{"formula": "rhombohedral ZnInGaO4 (zinc indium gallium oxide)", "sg": "R3m", "case": "substitutional Pt impurity at the Ga site (Pt_{Ga}), ordered structure, neutral charge state, 2S = 1, defect density 1×10²⁰ cm⁻³, orientationally averaged", "xc": "PBEsol (partly with r2SCAN force constants) + T-matrix and Boltzmann transport", "remark": "the same calculation in r2SCAN missed its lab check; leaves out scattering by the defect's spin or reorientation; the real, disordered material conducts heat much less well", "lattice thermal conductivity at 300 K (with only the defect's mass change) [W/(m K)]": 19.4, "lattice thermal conductivity at 300 K (with only the defect's force-constant change) [W/(m K)]": 16.9}
{"formula": "bare Au(111) surface", "case": "ordered monolayer of the phosphonic acid C12H24F3O3P (R-PO(OH)2 → RPO3H* + ½ H2, R = 12,12,12-trifluorododecyl), 3.92 molecules/nm², 2 per cell", "xc": "optB88-vdW on rev-vdW-DF2 geometries", "remark": "not checked against measurements; noisy by about 0.05 eV; without the herringbone reconstruction", "work function of the uncoated surface [eV]": 5.51}
{"formula": "amorphous indium gallium oxide with an atomic In:Ga ratio of 2:1", "case": "O atom (bonded to 3 In and 1 Ga at 2.10 to 2.22 Å), defect-free, melt-quenched sample 5", "xc": "HSE06 on r2SCAN geometries", "remark": "such values missed their lab check; a learned potential made the glass", "quadrupole coupling C_Q of ¹⁷O [MHz]": -2.32}
{"formula": "diffusion of the pair of substitutional Zn and a vacancy on Si sites in bulk C11b MoSi2", "xc": "r2SCAN", "remark": "not checked against measurements", "migration barrier [eV]": 0.64}
{"formula": "OH⁻-mediated Si–Ge bond scission in the SiGe model cluster Si(GeH3)(OH)2-GeH3 in water", "case": "no additional explicit waters, 1 M etchant, associative pathway", "xc": "B3LYP-D4/C-PCM", "remark": "this method missed its lab check; with so few waters the barrier may be far off; ωB97M-V's barriers for Ge and SiGe are far above those from measured etch rates", "Gibbs energy rise at 25 °C (between the two points that set ωB97M-V's barrier) [kJ/mol]": 68.0}
{"formula": "structurally distorted (100)-oriented cubic TaN with a bare surface", "case": "C atom (bonded to 3 H and C; one of 3 alike) of intact adsorbed AlEt3, coverage = 0.65/nm2", "xc": "PBEsol ΔSCF on r2SCAN+rVV10 geometries", "remark": "its lab check passed, but had no case like this; the thin slab distorts; the surface is metastable, as it has a lower form; the slab is probably too thin, so it may be 0.4 eV off", "core-level C 1s binding energy (from the Fermi level, calibrated to one measured line) [eV]": 285.43}
{"formula": "amorphous indium gallium oxide with an atomic In:Ga ratio of 1:2", "case": "O atom (bonded to 2 In and 2 Ga; 3.43 Å from the defect) at interstitial H (charge -1; as a hydroxyl; nearest metals Ga at 2.5 Å, Ga at 2.6 Å, In at 2.7 Å, In at 3.2 Å and Ga at 3.2 Å)", "xc": "HSE06 on r2SCAN geometries", "remark": "such values missed their lab check; a learned potential made the glass; metals trap two of the electrons, and in HSE06 such forms are almost never as stable as charge +1", "quadrupole coupling C_Q of ¹⁷O [MHz]": -2.66}
{"formula": "a-In–Ga–Zn–O with cation ratio In:Ga:Zn = 4:1:1", "case": "Ga atom (bonded to 4 O at 1.84 to 1.87 Å), defect-free, melt-quenched sample 7", "xc": "HSE06 on r2SCAN geometries", "remark": "such values missed their lab check; a learned potential made the glass", "quadrupole coupling C_Q of ⁷¹Ga [MHz]": -18.7}
{"formula": "single interstitial Ga atom in a-La2O3", "case": "mean of per-cell minimum-energy sites", "xc": "PBEsol on r2SCAN geometries", "remark": "not checked against measurements; a learned potential made the glass; charge or spin leaves the guest in some cells; this method may prefer other sites; a charge between them is left out, as it didn't stay on the guest", "transition level above valence band (+3/+1) [eV]": 2.31}
{"formula": "HF on the Si-terminated PtSi(011) surface (axes b < a < c) with a precoverage of 5.1 F per nm²", "case": "surface cell area 1.58 nm²", "xc": "rev-vdW-DF2", "remark": "this method missed its lab check on clean surfaces", "adsorption energy (negative if bound) [eV]": -0.24, "change in adsorption energy from the clean surface (positive if weaker) [eV]": -0.01}
{"formula": "H2* + Cl* → HCl* + H* at the (110) facet of CoAl terminated by both Al and Co, with 7.7 Cl per nm² already preadsorbed", "case": "surface cell area 0.91 nm²", "xc": "rev-vdW-DF2", "remark": "this method missed its lab check on clean surfaces' barriers; DFT didn't follow the whole path", "reverse activation barrier from the separately adsorbed products [eV]": 0.60}
{"formula": "[VO(H2O)5]²⁺ + HPO4²⁻ = [VO(HPO4)(H2O)4] + H2O (aqueous)", "case": "ligand, in any protonation state: phosphate", "xc": "r2SCAN-D4/SMD//B3LYP-D4 with 12 explicit outer waters", "remark": "the same calculation in ωB97M-V/SMD missed its lab check; the method's mean absolute error on like measurements is 2.9 log units; a structure keeps a stray imaginary mode", "log10 of the binding constant at 25 °C": 7.2}
{"formula": "pristine Al(110) after an uptake of 1.1 Br atoms nm⁻²", "case": "recoil ejection of Br from the surface, T = 0 K, cell area A = 0.90 nm², outward recoil ⊥ surface, outermost Br bound to 1 surface Al", "xc": "r2SCAN+rVV10 on r2SCAN geometries", "remark": "the same calculation in r2SCAN missed its lab check on differences between elements' cohesive energies", "frozen-atom removal energy (to take neutral Br far away with every atom frozen) [eV]": 3.47}
{"formula": "isolated Na atom on free-standing monolayer 1H-MoS2 stretched biaxially by 6%, with two closest-spaced S vacancies on opposite faces", "xc": "r2SCAN+rVV10", "remark": "this method missed its lab check", "binding energy (at its deepest site, against the free atom, positive if bound) [eV]": 2.92, "energy relative to bulk Na (at its deepest site) [eV]": -1.79, "energy relative to an adatom on the pristine sheet (at its deepest site) [eV]": -0.50}
{"formula": "monoclinic YAl3N4 (yttrium aluminum nitride)", "sg": "Cm", "case": "substitutional Rh impurity at the Al site (Rh_{Al}), ordered alloy, Wyckoff position 2a, coordinated by 4 N at an average distance of 1.95 Å", "xc": "r2SCAN with HSE06 band edges", "remark": "less sure for a partly filled d or f shell; the host's gap may be too narrow", "transition level above valence band (+2/+1) [eV]": 0.75, "transition level below conduction band (+2/+1) [eV]": 2.96, "transition level above valence band (+1/0) [eV]": 1.50, "transition level below conduction band (+1/0) [eV]": 2.21, "transition level above valence band (0/-1) [eV]": 2.33, "transition level below conduction band (0/-1) [eV]": 1.38}
{"formula": "m-HfO2", "case": "complex of a substitutional La impurity at the Hf site and a substitutional Al impurity at the Hf site (La_{Hf}–Al_{Hf}), charge -1, spin 1/2, about C1 symmetry, nucleus: Hf with 7 O at 2.06 to 2.21 Å, 3.06 Å from the atom with the most spin", "xc": "PBEsol on HSE06 geometries", "remark": "this charge is never the stable one", "net spin on the atom (in its Voronoi cell) [electrons]": -0.004}
{"formula": "AlN (aluminum nitride)", "case": "complex of a substitutional Zn impurity at the Al site and a substitutional Li impurity at the Al site (Zn_{Al}–Li_{Al}), charge -1, spin 1, about Cs symmetry, nucleus: Zn with 4 N at 1.98 to 2.04 Å, part of the defect, 3.16 Å from the atom with the most spin", "xc": "HSE06", "remark": "the isotropic part lacks core polarization", "principal ⁶⁷Zn hyperfine value (smallest in size) [MHz]": -9.06, "principal ⁶⁷Zn hyperfine value (middle in size) [MHz]": -10.8, "principal ⁶⁷Zn hyperfine value (largest in size) [MHz]": -15.2}
{"formula": "HfO2 on Si(001) with an interfacial SiO2 layer", "case": "Si atom (bonded to 3 O at 1.61 to 1.65 Å and 1 Si at 2.38 Å; 1.3 Å from the defect's centre; 1.7 Å into the amorphous SiO2 from the SiO2/HfO2 interface nearest the channel's upper face) at an O vacancy (charge 0; 1.6 Å into the amorphous SiO2 from the SiO2/HfO2 interface nearest the channel's upper face) in a stack", "xc": "PBEsol ΔSCF on HSE06 geometries", "remark": "atoms' shifts narrowly missed their lab check; one small model of the interface; a final state kept from drawing electrons into an empty level; the frozen core made Si's shifts 12% too large in test molecules; includes this model's interface dipole", "core-level Si 2p binding-energy shift (relative to the mean line inside the Si without the defect) [eV]": 2.74, "initial-state part of the Si 2p shift (relative to the mean line inside the Si without the defect) [eV]": 1.10, "final-state (screening) part of the Si 2p shift (relative to the mean line inside the Si without the defect) [eV]": 1.64}
{"formula": "single Fe adatom on the Ti(0001) surface", "xc": "RPBE", "remark": "the same calculation in r2SCAN+rVV10 missed its lab check on barriers; functionals disagree on its spin", "hopping diffusion barrier in the easiest direction [eV]": 0.185}
{"formula": "orthorhombic Ni2Si (nickel silicide)", "sg": "Pnma", "case": "Ru diffusing interstitially, lattice parameters b < a < c", "xc": "RPBE on r2SCAN geometries", "remark": "not checked against measurements", "migration barrier (along [010]) [eV]": 1.67, "solution energy at the highest saddle (against bulk Ru) [eV]": 4.42}
{"formula": "zircon (ZrSiO4)", "case": "complex of a substitutional Y impurity at the Zr site and a substitutional P impurity at the Si site (Y_{Zr}–P_{Si}), lowest formation energy configuration for each q", "xc": "HSEsol", "remark": "the pair may not be bound; not checked against measurements", "relaxation volume (charge -2, Fermi level at the valence band top) [Å³]": 13.2, "relaxation volume (charge -2, Fermi level at the conduction band bottom) [Å³]": 5.1, "slope of the formation energy with tensile biaxial strain in the (001) plane (charge -2, Fermi level at the valence band top) [meV/%]": -177, "slope of the formation energy with tensile strain under uniaxial stress along [100] (charge -2, Fermi level at the valence band top, minimum over orientations) [meV/%]": -87, "slope of the formation energy with tensile strain under uniaxial stress along [100] (charge -2, Fermi level at the valence band top, maximum over orientations) [meV/%]": -80}
{"formula": "amorphous In2O3", "case": "In atom (bonded to 7 O; 3.68 Å from the defect) at interstitial H (charge -1; as a hydroxyl; nearest metals In at 2.6 Å, In at 2.7 Å, In at 2.7 Å, In at 2.7 Å and In at 2.9 Å)", "xc": "HSE06 on r2SCAN geometries", "remark": "such values missed their lab check, which had only other elements; a learned potential made the glass; it may ionize in a larger cell; metals trap two of the electrons, and in HSE06 such forms are almost never as stable as charge +1", "quadrupole coupling C_Q of ¹¹⁵In [MHz]": 154}
{"formula": "amorphous gallium zinc oxide with an atomic Ga:Zn ratio of 1:1", "case": "O atom (bonded to 2 Ga and 1 Zn; 2.90 Å from the defect) at interstitial H (charge -1; as H on metal; nearest metals Zn at 1.6 Å, Zn at 1.8 Å, Ga at 2.8 Å, Zn at 2.9 Å and Zn at 2.9 Å)", "xc": "r2SCAN", "remark": "such values missed their lab check; a learned potential made the glass; usually not the lowest form at this charge", "quadrupole coupling C_Q of ¹⁷O [MHz]": 4.66, "field-gradient asymmetry η": 0.46}
{"formula": "wet etching of the B-O bond of [BF3-OSiH3]⁻ by water (cluster model of borosilicate glass)", "case": "extra explicit H2O: 3, medium: pure water, mechanism: direct with no adduct", "xc": "r2SCAN-D4/SMD//B3LYP-D4", "remark": "this method missed its lab check", "Gibbs energy barrier at 25 °C (largest rise from the reactants or any minimum reached first) [kJ/mol]": 147.1, "log10 of the Eyring rate per bond in s⁻¹ (25 °C, in pure water)": -13.0}